{"compound": "Si_2O≡Si dangling bond near the interface in Si(001)/SiO₂/Al₂O₃", "system": "0.5 Å into the Si from interface 1, the upper (001) face of Si against SiO2, total charge 0, reaction: Si• + H2 → Si-H + H", "method": "r2SCAN+rVV10", "remark": "one path at one site in one model; the released atom ends up bonded, not free; the same calculation in HSE06 missed its lab check", "forward barrier [eV]": 0.83, "reverse barrier [eV]": 0.75, "reaction energy (final less initial state) [eV]": 0.08}
{"compound": "Ge•(Si₂Ge) dangling bond near the relaxed Si₀.₂₅Ge₀.₇₅(001)/SiO₂ boundary", "system": "0.9 Å into the Si0.25Ge0.75 from interface 1, total charge 0, reaction: Ge• + H2O → Ge-OH + H", "method": "HSE06", "remark": "one path at one site in one model; the released atom ends up bonded, not free; not checked against measurements", "forward barrier [eV]": 1.10}
{"compound": "N dangling bond (backed by three Ga) near the interface of SiO₂ on the polar faces of GaN", "system": "0.8 Å into the GaN from interface 2, the N face, (000-1), of GaN against SiO2, total charge 0, reaction: N-H + H′2 → N-H′ + HH′", "method": "HISS", "remark": "one path at one site in one model; not checked against measurements", "forward barrier [eV]": 2.46, "reverse barrier [eV]": 2.46, "reaction energy (final less initial state) [eV]": 0.00}
{"compound": "Si dangling bond back-bonded to three Si atoms near the Al₂O₃/Si(001) interface", "system": "0.5 Å into the Si from interface 2, the lower (001) face of Si against Al2O3, total charge 0, reaction: Si-H → H in one of that atom's back bonds", "method": "HSE06", "remark": "one path at one site in one model; this method missed its lab check", "forward barrier [eV]": 1.69, "reverse barrier [eV]": 0.28, "reaction energy (final less initial state) [eV]": 1.41}
{"compound": "Ga DB (As_2O back-bonded) near Al₂O₃/GaAs(001) with Ga termination", "system": "0.8 Å into the GaAs from interface 1, the upper cation-terminated (001) face of GaAs against Al2O3, total charge 0, reaction: among the atoms of Ga-H + HF, a step that breaks Ga-H, Al-O, Al-O, O-Al and F-H and forms Ga-O, O-Al, O-Al, Al-F, Al-F, Al-O, Al-O and H-H", "method": "RPBE", "remark": "one path at one site in one model; a more direct path may be much lower; the start is hardly a minimum; not checked against measurements", "forward barrier [eV]": 0.03}
{"compound": "N vacancy near the pseudomorphic Al₀.₅Ga₀.₅N/GaN(0001) interface", "system": "1.6 Å into the GaN from interface 1, the Ga face, (0001), of GaN against Al0.5Ga0.5N, total charge +2, reaction: H in the N vacancy → the vacancy + H on a nearby anion", "method": "HSE06", "remark": "one path at one site in one model; not checked against measurements", "forward barrier [eV]": 2.34, "reverse barrier [eV]": 1.01, "reaction energy (final less initial state) [eV]": 1.33}
{"compound": "O vacancy near the SiO₂/Si₀.₅Ge₀.₅(001) interface, with Si₀.₅Ge₀.₅ strained to Si", "system": "5.7 Å into the amorphous SiO2 from interface 1, total charge 0, reaction: Si-Si + a free H atom → Si• + H-Si, or a bridge of H", "method": "HSE06", "remark": "one path at one site in one model; not checked against measurements", "forward barrier [eV]": 0.04, "reverse barrier [eV]": 1.75, "reaction energy (final less initial state) [eV]": -1.71}
{"compound": "Si-O• centre near the interface of SiO₂ on Si(001), model 3", "system": "5.3 Å into the amorphous SiO2 from interface 1, total charge 0, reaction: O-H → bare O + H on a nearby anion", "method": "HISS", "remark": "one path at one site in one model; not checked against measurements", "forward barrier [eV]": 3.08, "reverse barrier [eV]": 0.52, "reaction energy (final less initial state) [eV]": 2.57}